low-density amorphous InGaZnO4 (4.75 g/cm³), O atom (bonded to 2 In, 1 Ga and 1 Zn; 3.04 Å from the defect) at interstitial H (charge +1; as a hydroxyl; nearest metals Zn at 2.3 Å, Zn at 2.4 Å, In at 2.6 Å, Zn at 2.7 Å and Ga at 2.9 Å) by r²SCAN (remark: not checked against measurements; a learned potential made the glass; without the cell's charged background, about 0.2 eV higher per unit of positive charge; with the core hole its sign may differ) => initial-state ΔBE(O 1s) vs. the O mean in the defect-free film 0.02 eV, initial-state O 1s core-level shift (CLS) from the same atom's binding energy in the pristine structure 0.27 eV
a-Ga-Zn-O (cation ratio Ga:Zn = 1:1), O atom (bonded to 4 Ga; to 2 Ga and 1 Zn without the defect; 2.55 Å from the defect) at interstitial H (charge -1; as H on metal; nearest metals Zn at 1.6 Å, Ga at 2.2 Å, Ga at 2.4 Å, Ga at 2.9 Å and Ga at 3.0 Å) by r²SCAN (remark: not checked against measurements; a learned potential made the glass; usually not the lowest form at this charge; without the cell's charged background, about 0.2 eV higher per unit of positive charge; with the core hole its sign may differ) => initial-state ΔBE(O 1s) vs. the O mean in the defect-free film -0.09 eV, initial-state O 1s core-level shift (CLS) from the same atom's binding energy in the pristine structure -0.04 eV